{"compound": "2H-WS2", "space_group": "P63/mmc", "system": "Ru substituting for W, 1 in 8", "method": "OFR2", "remark": "doubtful: the moment doesn't fit the electron count, so bands are partly filled on this k-mesh", "net spin magnetic moment per cell [Bohr magnetons]": 1.25, "largest on-site spin moment [Bohr magnetons]": 0.489}
{"compound": "CaFeOSe", "space_group": "Pnma", "system": "neutral Ca vacancy defect (Vac_{Ca}), 32-atom simulation cell", "method": "DFT-r2SCAN", "net spin magnetic moment per cell [Bohr magnetons]": 0.000, "largest on-site spin moment [Bohr magnetons]": 3.526}
{"compound": "delafossite CuGaO2", "space_group": "R-3m", "system": "Cr substituting for Cu, 25% Cr", "method": "OFR2", "net spin magnetic moment per cell [Bohr magnetons]": 4.984, "largest on-site spin moment [Bohr magnetons]": 3.957}
{"compound": "K2Ag2TiSe4", "space_group": "C222", "system": "neutral Ti vacancy defect (Vac_{Ti}), 36-atom simulation cell", "method": "r²SCAN+rVV10", "remark": "doubtful: the moment doesn't fit the electron count, so bands are partly filled on this k-mesh", "net spin magnetic moment per cell [Bohr magnetons]": 3.541, "largest on-site spin moment [Bohr magnetons]": 0.456}
{"compound": "K2P3", "space_group": "Fddd", "system": "neutral P vacancy defect (Vac_{P}) (site 1 of 2), 40-atom simulation cell", "method": "DFT-r2SCAN", "net spin magnetic moment per cell [Bohr magnetons]": 1, "largest on-site spin moment [Bohr magnetons]": 0.169}
{"compound": "Zn4SSeTe2", "space_group": "R3m", "system": "Sb substituting for Zn (next to 3 S and 1 Te), 1 in 16", "method": "optPBE-vdW", "net spin magnetic moment per cell [Bohr magnetons]": 0.928, "largest on-site spin moment [Bohr magnetons]": 0.243}
{"compound": "MoO3-II", "space_group": "P21/m", "system": "substitutional Si on the O site (Si_{O}) (site 3 of 3), 1 of 24 replaced", "method": "DFT (LDA)", "remark": "doubtful", "net spin magnetic moment per cell [Bohr magnetons]": 0.444, "largest on-site spin moment [Bohr magnetons]": 0.039}
{"compound": "Al7P3As4", "space_group": "R3m", "system": "neutral P vacancy defect (Vac_{P}) (site 1 of 3), 56-atom simulation cell", "method": "BEEF-vdW", "remark": "doubtful: the moment doesn't fit the electron count, so bands are partly filled on this k-mesh", "net spin magnetic moment per cell [Bohr magnetons]": 0.778, "largest on-site spin moment [Bohr magnetons]": 0.048}
{"compound": "wolframite InNbO4", "system": "substitutional Cd on the In site (Cd_{In}), 1 of 4 replaced", "method": "DFT-r2SCAN", "net spin magnetic moment per cell [Bohr magnetons]": 1, "largest on-site spin moment [Bohr magnetons]": 0.153}
{"compound": "Sc4Co3Zn", "space_group": "P4/mmm", "system": "substitutional Ag on the Zn site (Ag_{Zn}), 1 of 4 replaced", "method": "DFT-r2SCAN", "remark": "doubtful", "net spin magnetic moment per cell [Bohr magnetons]": 3.514}
{"compound": "MgCu2SiS4", "space_group": "Pmn21", "system": "W substituting for Cu, 1 in 8", "method": "DFT-PBEsol", "net spin magnetic moment per cell [Bohr magnetons]": 1, "largest on-site spin moment [Bohr magnetons]": 0.446}
{"compound": "LuAlO3", "space_group": "Imma", "system": "substitutional Pb on the Al site (Pb_{Al}), 1 of 8 replaced", "method": "BEEF-vdW", "net spin magnetic moment per cell [Bohr magnetons]": 1, "largest on-site spin moment [Bohr magnetons]": 0.289}
{"compound": "Na2CdGeO4", "space_group": "I-4", "system": "neutral Ge vacancy defect (Vac_{Ge}), 40-atom simulation cell", "method": "DFT-r2SCAN", "net spin magnetic moment per cell [Bohr magnetons]": 4, "largest on-site spin moment [Bohr magnetons]": 0.962}
{"compound": "Ca2TiPd3Sb4", "space_group": "C222", "system": "substitutional P on the Sb site (P_{Sb}) (site 1 of 3), 1 of 12 replaced", "method": "DFT-r2SCAN", "remark": "doubtful", "net spin magnetic moment per cell [Bohr magnetons]": 1.388, "largest on-site spin moment [Bohr magnetons]": 0.490}
{"compound": "V3MnGa2C2", "space_group": "P3m1", "system": "neutral C vacancy (next to 6 V), 32-atom cell", "method": "DFT-PBEsol", "remark": "doubtful", "net spin magnetic moment per cell [Bohr magnetons]": 5.466}
{"compound": "Ca2VMnO7", "space_group": "Cm", "system": "neutral O vacancy defect (Va_{O}) (site 5 of 5), 33-atom simulation cell", "method": "r²SCAN+rVV10", "net spin magnetic moment per cell [Bohr magnetons]": 8, "largest on-site spin moment [Bohr magnetons]": 2.383}
{"compound": "Mg3N2", "space_group": "Ia-3", "system": "substitutional Fe on the Mg site (Fe_{Mg}), 1 of 24 replaced", "method": "DFT-PBEsol", "net spin magnetic moment per cell [Bohr magnetons]": 4.073, "largest on-site spin moment [Bohr magnetons]": 2.987}
{"compound": "Ga5AlN6", "space_group": "C222", "system": "neutral native N interstitial (N_{i}), 24-atom simulation cell", "method": "vdW-DF", "net spin magnetic moment per cell [Bohr magnetons]": 1, "largest on-site spin moment [Bohr magnetons]": 0.529}
{"compound": "Ga4Al4As5Sb3", "space_group": "P3m1", "system": "Sn substituting for Ga (site 2 of 4), 1 in 12", "method": "MN15", "remark": "doubtful", "net spin magnetic moment per cell [Bohr magnetons]": 0.000, "largest on-site spin moment [Bohr magnetons]": 0.000}
{"compound": "LaNbO4", "space_group": "I41/a", "system": "substitutional Ga on the Nb site (Ga_{Nb}), 1 of 8 replaced", "method": "r²SCAN+D3(BJ)-ATM", "net spin magnetic moment per cell [Bohr magnetons]": 2, "largest on-site spin moment [Bohr magnetons]": 0.359}
{"compound": "SiP2", "system": "substitutional Ge on the P site (Ge_{P}) (site 2 of 4) in a sheet, 1 of 32 replaced", "method": "DFT-r2SCAN", "net spin magnetic moment per cell [Bohr magnetons]": 1, "largest on-site spin moment [Bohr magnetons]": 0.221}
{"compound": "CoGeTe", "space_group": "Pbca", "system": "neutral Ge vacancy defect (Vac_{Ge}), 24-atom simulation cell", "method": "DFT (LDA)", "remark": "doubtful: the moment doesn't fit the electron count, so bands are partly filled on this k-mesh", "net spin magnetic moment per cell [Bohr magnetons]": 1.615, "largest on-site spin moment [Bohr magnetons]": 0.694}
{"compound": "rhombohedral perovskite KNbO3", "system": "substitutional As on the O site (As_{O}), 1 of 21 replaced", "method": "DFT-PBEsol", "net spin magnetic moment per cell [Bohr magnetons]": 1, "largest on-site spin moment [Bohr magnetons]": 0.409}
{"compound": "wolframite-type MgWO4", "space_group": "P2/c", "system": "substitutional Co on the Mg site (Co_{Mg}), 1 of 8 replaced", "method": "vdW-DF2", "net spin magnetic moment per cell [Bohr magnetons]": 3, "largest on-site spin moment [Bohr magnetons]": 2.552}